First-principles data

Zn2TeS (P-4m2, no. 115) / HSE06 / calculated band gap: 1.85 eV [measured: ZnS0.5Te0.5 (alloy): band gap 2.36 eV]